First-principles data

Q: What does HSE give for tetragonal calcium titanate [I4/mcm, No. 140]?
A: The calculated band gap is 3.8 eV.
Experiment gives CaTiO3 (Pnma) a band gap of 3.6 eV (approximate).

Task: estimate the GGA-PBEsol result for Sr₄Ag₂Cu₂BiAs₃ [Imm2, No. 44].
Answer: calculated band gap 0.0 eV

Task: estimate the DFT-LDA result for Sr₂IrBiO₆ [P-1, No. 2] (remark: not the ground state).
Answer: calculated band gap 0.0 eV

Q: What does GGA-PBEsol give for Cd₆Te₅Se [Cm, No. 8]?
A: The calculated band gap is 0.5 eV.